Simulation summary

Calculations on Li₂Ag(CO₃)₂ (P1̄) with DFT (r2SCAN) yield an effective mass of electrons of 17.00 mₑ.